isotropic Eliashberg theory in r2SCAN run on niobium zinc telluride (Nb6ZnTe) (space group Pm-3, No. 200) finished: superconducting temperature by isotropic Eliashberg theory = 11.4 K